r²SCAN predicts that L21 Ru$_2$TiAl has a volume of 13.9 Å³ per atom.
r²SCAN gives Zr$_2$Ta$_3$Si (space group P6$_3$/mmc, hexagonal) a volume of 19.2 Å³ per atom.
r²SCAN predicts that BiMgZnInO6 (space group R3) has a volume of 11.8 Å³ per atom.
r2SCAN+rVV10 gives nitrogen (space group P4$_2$/mnm, tetragonal) a volume of 20.2 Å³ per atom.
r²SCAN gives ZnIn$_2$SnP$_4$ (space group I$\bar{4}$2m, tetragonal) a volume of 24.2 Å³ per atom.
r²SCAN predicts that Ca$_4$Bi$_2$O$_9$ (space group R32, rhombohedral) has a volume of 15.0 Å³ per atom.
r²SCAN gives Be$_5$Zn$_7$AsP$_7$ (space group P$\bar{4}$m2, tetragonal) a volume of 16.3 Å³ per atom.
r²SCAN gives Al5WO9 (space group P-3) a volume of 8.9 Å³ per atom.